Simulation summary

Crystal & Symmetry & System & Theory & Lowest optical phonon at the zone centre (negative if imaginary) [cm⁻¹] \\
\hline
Ti2ZrScAs2 & #107 & at the lattice parameters of ScZrTi2Sb2 & HSE06 & 111.3 \\
LuCoC2 & Amm2 & +1.5% shear strain between [001] and [010] & HSE12 & 158.8 \\
NbMoPd & P4/nmm & +2% biaxial strain in the (001) plane & PBEsol & 97.33 \\
Zr4N & #65 & - & HISS & 59.00 \\